First-principles data

* Mg₃Se₄ [P-3m1], gap: HSE06, wavelength: 310, period: 100, width: 30, height: 150: r2SCAN+rVV10 with the gap of HSE06, with independent particles film's refractive index n at 310 nm 2.70, film's extinction coefficient k at 310 nm 0.67
* OsGaAl [Fdd2], gap: HSE06, wavelength: 310, period: 100, width: 30, height: 150: r2SCAN with the gap of HSE06, with independent particles film's refractive index n at 310 nm 3.88, film's extinction coefficient k at 310 nm 2.10